{"formula": "AcRuGe", "sg": "P4/nmm", "xc": "r2SCAN meta-GGA", "r2SCAN resistivity of a square wire of width 8 nm at room temperature [μΩ cm]": 52.3}